L12 Mn$_{3}$Ir (No. 221) by r²SCAN => incompressibility 144 GPa
barium aluminum silicide (BaAl$_{2}$Si$_{2}$) (No. 63) by r²SCAN => incompressibility 60 GPa